DFT results

[HSE06@PBE] GeSiO4 (space group C222_1): calculated smallest direct gap = 6.095 eV
[r2SCAN+D3(BJ)] ScAlSe3 (space group P3m1), sheet, 1 layer: calculated smallest direct gap = 1.590 eV
[rev-vdW-DF2] BaCdSbF (100) (space group P4/nmm), slab thickness = 4.6 Å: calculated smallest direct gap = 0.515 eV
[PBE0@PBE] La2GeBr2 (space group R-3m): calculated smallest direct gap = 1.498 eV